Computed values

Within DFT (PBEsol), PdNiGe2 (Pmn21) is found to have a volume of 14.5 Å³/atom.
Within PET-MAD-S 1.6 (machine-learned potential), a neutral Nb-on-Zr antisite in ZrNbO4 (P-4m2) (24-atom cell, from the pure elements) is found to have a defect formation energy of 3.43 eV.
the (100) SnSi2 surface (C2/m) (12.3 Å thick hydrogen-passivated film) was studied in DFT (PBE), where its distance between the film's outermost nuclei other than H equals 10.13 Å and its shortest distance between two atoms other than H equals 2.352 Å.
Within r2SCAN meta-GGA, the (001) surface of CoNiGeSi (P21/m) (17.5 Å film) (remark: doubtful: it includes the strain energy of another functional's geometry) is found to have a surface energy of 1.83 J/m2.
A neutral Nb monovacancy (V_{Nb}) in fluorite-type niobium dihydride (supercell of 24 atoms, under niobium-rich conditions) was studied in BLYP (remark: doubtful: it includes the strain energy of another functional's geometry), where its defect formation energy equals 0.98 eV.
the (010) YScInN3 surface (Imm2) (4.7 Å thick layer) was studied in r2SCAN meta-GGA, where its computed smallest direct gap equals 1.935 eV.
Within r2SCAN meta-GGA, NbW2CN2 (P-6m2) (under -2.4% of biaxial strain in the (0001) plane (on the ordered crystal's own axes)) is found to have a density of states within about 0.4 eV of the Fermi level of 0.256 states/eV per atom.
A neutral H interstitial in Ti8C5 (R-3m) (26-atom cell) was studied in DFT (PBEsol), where its density of states within about 0.4 eV of the Fermi level equals 0.472 states/eV per atom.
Within DFT (PBE), Al5GaAs4Sb2 (P1) is found to have a hole mass (harmonic mean over directions) of 0.173 m_e and an energy of mixing from Ga3As2Sb and Al3As2Sb in the Imm2 structure of 3.367 meV/atom.
Ru-site Co (Co_{Ru}) (site 3 of 5) in MoRu4 (P-6m2) (12.5% Co substitution) was studied in revPBE (remark: doubtful), where its net spin moment of the cell equals 1.249 μB.
N-site O (O_{N}) (site 1 of 2) in β-silicon nitride (sublattice concentration 1/16) was studied in SevenNet-l3i5 (machine-learned potential), where its substitution energy equals -0.73 eV.
Within HSEsol, the (001) YSc2N3 surface (Immm) (9.8 Å thick layer) is found to have an electron affinity of 3.19 eV.
the (001) AgTaS3 surface (Pnma) (12.3 Å thick layer) was studied in HSE06@PBE, where its ionization energy equals 6.28 eV.
Ti-site Bi (Bi_{Ti}) (site 1 of 2) in HfTi2NbN4 (P3m1) (sublattice concentration 1/8) was studied in DFT (PBEsol) (remark: doubtful: it includes the strain energy of another functional's geometry), where its substitution energy equals 9.10 eV.
A neutral Si monovacancy (V_{Si}) (site 4 of 5) in ordered W0.75Mo0.25Ge0.25Si1.75 (Pmm2) (24 atoms/cell) was studied in LAK, where its density of states within about 0.4 eV of the Fermi level equals 0.319 states/eV per atom.
ordered Sn0.5625Si0.4375 (Cmm2) was studied in revPBE (remark: doubtful: it includes the strain energy of another functional's geometry), where its energy of formation equals 0.17 eV/atom.